With HSE06@PBE, we obtain for trigonal ordered WS1.75Se0.25 (P3m1, no. 156) (under biaxial strain of +0.8% in the (0001) plane) a calculated band gap Eg of 1.2 eV.
With PBE, we obtain for CuPt-ordered In0.5Ga0.5Sb (R3m, no. 160) (under biaxial strain of -1.5% in the (0001) plane) an energy difference ΔE with respect to the unstrained lattice of 4.310 meV atom⁻¹ and a ⟨σ∥⟩ (tension positive) of -1.383 GPa.
With LDA, we obtain for rhombohedral SbNi2AlO6 (R3, no. 146) (under biaxial strain of +2% in the (0001) plane) a maximum atom-resolved spin moment of 1.421 μB.
With PBE, we obtain for cubic Mg3V2Ga (Fd-3m, no. 227) a lattice constant a of 12.21 angstrom.